alpha-cristobalite SiO2 (101) surface, single silanol coverage 4.9 /nm², reaction O-Hf(C5H5)(NMe2)2* + NH2 → O-Hf(C5H5)(NMe2)(NMeCH2)* + NH3 (hydrogen abstraction by a radical; following O-H* + HfCp(NMe2)3 → O-Hf(C5H5)(NMe2)2* + HNMe2; the grafted Hf is bonded to one O of the surface), in-plane supercell area 1.63 nm² | r2SCAN+rVV10 | Bader partial charge of the reacting carbon atom at the transition state 0.29 e | Bader partial charge of the reacting hydrogen atom at the transition state 0.20 e | Bader partial charge of the reacting nitrogen atom at the transition state -0.86 e